First-principles data

With PW6B95-D3(BJ)//ωB97X-D3(BJ), we obtain for the ligand-exchange pathway from RhCl(CO)2 + SiH2Cl2 to RhH(CO)2 + SiHCl3 in the gas phase (remark: not checked against measurements) a ΔH_rxn at 298 K of -9.8 kJ/mol.
Calculations on the gas-phase proton-transfer reaction SiH2Cl2 + CH3CH(CH3)OH → SiHCl2OCH(CH3)2 + H2 with PBE0-D3(BJ)//ωB97X-D3(BJ) yield a ΔH_rxn at 298 K of -104.5 kJ/mol.